Simulation summary

crystal, system, theory, remark, result
Ga-Zn-O in the amorphous phase (Ga:Zn at. ratio 5:1), "O atom (bonded to 3 Ga; 3.04 Å from the defect) at an O vacancy (charge 0; the missing O was bonded to 2 Ga and 1 Zn; nearest metals Ga at 1.6 Å, Ga at 1.6 Å, Zn at 2.3 Å, Ga at 2.9 Å and Ga at 3.2 Å)", LAK on r2SCAN geometries, such values missed their lab check; a learned potential made the glass, quadrupole coupling C_Q of ¹⁷O 5.59 MHz
amorphous Ga-Zn oxide (Ga:Zn = 1:1), "O atom (bonded to 2 Ga and 1 Zn at 1.81 to 1.89 Å), defect-free, quenched sample 3", r2SCAN, such values missed their lab check; a learned potential made the glass, quadrupole coupling C_Q of ¹⁷O 5.18 MHz; field-gradient asymmetry η 0.39
amorphous indium gallium zinc oxide with an atomic ratio of In:Ga:Zn = 3:2:1, "O atom (bonded to 1 In, 2 Ga and 1 Zn at 1.85 to 2.32 Å), sample 7, generated by quenching, no defect introduced", HSE06 on r2SCAN geometries, such values missed their lab check; a learned potential made the glass, quadrupole coupling C_Q of ¹⁷O 3.40 MHz
amorphous In-Ga-Zn oxide (In:Ga:Zn = 2:1:3), "O atom (neighbours Zn at 1.94 Å (which has 4 O), In at 2.14 Å (5 O), In at 2.18 Å (6 O), In at 2.32 Å (4 O); 3.45 Å from the defect) at an O vacancy holding one H (charge -1; as H on metal; the missing O was bonded to 2 In and 2 Zn; nearest metals Zn at 1.5 Å, In at 1.7 Å, Zn at 2.1 Å, In at 2.5 Å and In at 3.5 Å)", r2SCAN, "such values missed their lab check; a learned potential made the glass; it may ionize in a larger cell; metals trap two of the electrons, and in HSE06 such forms are almost never as stable as charge +1; the sign means little, as η is near 1", quadrupole coupling C_Q of ¹⁷O -1.47 MHz; field-gradient asymmetry η 0.99
amorphous Ga-Zn oxide (Ga:Zn = 1:5), "O atom (bonded to 4 Zn; 3.65 Å from the defect) at interstitial H (charge +1; as a hydroxyl; nearest metals Zn at 2.5 Å, Zn at 2.6 Å, Zn at 2.6 Å, Zn at 2.7 Å and Zn at 2.7 Å)", LAK on r2SCAN geometries, such values missed their lab check; a learned potential made the glass; includes a lasting rearrangement of the glass, quadrupole coupling C_Q of ¹⁷O -2.28 MHz
In-Ga-O in the amorphous phase (In:Ga at. ratio 1:2), "O atom (bonded to 1 In and 2 Ga; 2.75 Å from the defect) at an O vacancy holding one H (charge -1; as H on metal; the missing O was bonded to 2 Ga; nearest metals Ga at 1.4 Å, Ga at 1.7 Å, Ga at 2.6 Å, In at 2.9 Å and In at 3.5 Å)", r2SCAN, "such values missed their lab check; a learned potential made the glass; metals trap two of the electrons, and in HSE06 such forms are almost never as stable as charge +1", quadrupole coupling C_Q of ¹⁷O 5.31 MHz; field-gradient asymmetry η 0.55
amorphous indium gallium zinc oxide with an atomic ratio of In:Ga:Zn = 1:2:1, "O atom (bonded to 2 In and 1 Ga; 3.01 Å from the defect) at an O vacancy holding one H (charge +1; as H on metal; the missing O was bonded to 2 In and 1 Ga; nearest metals Ga at 1.9 Å, In at 2.3 Å, In at 2.3 Å, Zn at 3.0 Å and In at 3.7 Å)", LAK on r2SCAN geometries, such values missed their lab check; a learned potential made the glass, quadrupole coupling C_Q of ¹⁷O 5.98 MHz
Ga-Zn-O in the amorphous phase (Ga:Zn at. ratio 2:1), "O atom (bonded to 3 Ga at 1.86 to 1.90 Å), sample 4, generated by quenching, no defect introduced", r2SCAN, such values missed their lab check; a learned potential made the glass, quadrupole coupling C_Q of ¹⁷O 5.93 MHz; field-gradient asymmetry η 0.50
amorphous indium gallium zinc oxide with an atomic ratio of In:Ga:Zn = 2:3:1, "O atom (bonded to 2 In and 1 Ga at 1.83 to 2.18 Å), sample 5, generated by quenching, no defect introduced", r2SCAN, such values missed their lab check; a learned potential made the glass, quadrupole coupling C_Q of ¹⁷O 4.11 MHz; field-gradient asymmetry η 0.79
amorphous In-Ga oxide (In:Ga = 3:1), "O atom (bonded to 4 In; 2.98 Å from the defect) at interstitial H (charge -1; as a hydroxyl; nearest metals In at 2.5 Å, Ga at 2.7 Å, In at 2.8 Å, In at 2.8 Å and In at 3.1 Å)", HSE06 on r2SCAN geometries, "such values missed their lab check; a learned potential made the glass; metals trap two of the electrons, and in HSE06 such forms are almost never as stable as charge +1", quadrupole coupling C_Q of ¹⁷O 2.72 MHz
amorphous In-Ga oxide (In:Ga = 2:1), "O atom (bonded to 3 Ga at 1.89 to 2.01 Å), defect-free, quenched sample 8", HSE06 on r2SCAN geometries, such values missed their lab check; a learned potential made the glass, quadrupole coupling C_Q of ¹⁷O 5.54 MHz
amorphous indium gallium zinc oxide with an atomic ratio of In:Ga:Zn = 1:4:1, "O atom (bonded to 2 In, 1 Ga and 1 Zn; 2.52 Å from the defect) at an O vacancy holding one H (charge -1; as H on metal; the missing O was bonded to 1 In and 2 Ga; nearest metals In at 1.7 Å, Ga at 1.9 Å, Ga at 1.9 Å, Ga at 3.2 Å and Ga at 3.6 Å)", LAK on r2SCAN geometries, "such values missed their lab check; a learned potential made the glass; metals trap two of the electrons, and in HSE06 such forms are almost never as stable as charge +1", quadrupole coupling C_Q of ¹⁷O -2.62 MHz
reduced-density amorphous InGaZnO₄ (ρ = 5.24 g cm⁻³), "O atom (bonded to 2 In and 2 Ga; 3.74 Å from the defect) at an O vacancy with one H 2.4 Å away (charge -1; as H on metal; the missing O was bonded to 1 Ga and 2 Zn; the metals nearest to the vacant site are Zn at 1.5 Å, Ga at 1.6 Å, Zn at 1.6 Å, Zn at 3.5 Å and Ga at 3.6 Å)", HSE06 on r2SCAN geometries, "such values missed their lab check; a learned potential made the glass; metals trap two of the electrons, and in HSE06 such forms are almost never as stable as charge +1", quadrupole coupling C_Q of ¹⁷O -2.38 MHz
amorphous In-Zn oxide (In:Zn = 1:2), "O atom (neighbours In at 2.19 Å (which has 6 O), In at 2.19 Å (6 O), In at 2.26 Å (6 O), In at 2.39 Å (6 O); 2.49 Å from the defect) at interstitial H (charge -1; as H on metal; nearest metals Zn at 1.6 Å, In at 1.9 Å, Zn at 2.1 Å, Zn at 2.6 Å and Zn at 3.2 Å)", LAK on r2SCAN geometries, such values missed their lab check; a learned potential made the glass; usually not the lowest form at this charge, quadrupole coupling C_Q of ¹⁷O 2.68 MHz; field-gradient asymmetry η 0.47
In-Ga-O in the amorphous phase (In:Ga at. ratio 1:5), "O atom (bonded to 1 In and 2 Ga; 3.90 Å from the defect) at an O vacancy with two H 4.0 and 5.8 Å away (charge +2; as one H on metal and a hydroxyl; the missing O was bonded to 3 Ga; the metals nearest to the vacant site are Ga at 2.1 Å, Ga at 2.2 Å, Ga at 2.6 Å, Ga at 2.8 Å and Ga at 3.0 Å)", r2SCAN, such values missed their lab check; a learned potential made the glass; includes a lasting rearrangement of the glass, quadrupole coupling C_Q of ¹⁷O 6.30 MHz; field-gradient asymmetry η 0.29
amorphous In-Zn oxide (In:Zn = 2:1), "O atom (bonded to 3 In and 1 Zn; 2.72 Å from the defect) at interstitial H (charge -1; as H on metal; nearest metals Zn at 1.9 Å, In at 2.0 Å, Zn at 2.1 Å, Zn at 2.8 Å and In at 3.3 Å)", LAK on r2SCAN geometries, such values missed their lab check; a learned potential made the glass; usually not the lowest form at this charge, quadrupole coupling C_Q of ¹⁷O -2.04 MHz